First-principles data

Compound, Symmetry, System, Theory, DOS near EF (about ±0.4 eV) [states/eV per atom]
Hf2ZrN, Pnna, "neutral N vacancy, 32-atom cell", HSE12s, 0.453